Calculated properties

MgO (P4/mmm)
functional: rev-vdW-DF2
density ρ: 2.082 g/cm^3
average distance from each atom to its closest neighbor: 1.992 Å
a-axis lattice constant: 2.818 Å
lattice constant c: 4.049 Å
mean distance between the magnesium site and the 4 closest atoms: 1.992 Å
observed: MgO (periclase, Fm-3m): density 3.58 g/cm³ (298 K)

SrNiSi2O6 (C2/c)
functional: DFT-PBE
density ρ: 4.194 g/cm^3
average distance from each atom to its closest neighbor: 1.761 Å
a-axis lattice constant: 9.946 Å
b-axis length: 9.275 Å
lattice constant c: 5.309 Å
lattice angle β of the conventional cell: 105.2 degrees